Computed values

an O vacancy near the interface of amorphous Al2O3 on ZnO(11-20), 5.6 Å into the ZnO from interface 2, at a site bonded to 4 Zn; TASK (remark: one site in one model; the same calculation in HSE06 missed its lab check); U_eff (q = +1) -0.77 eV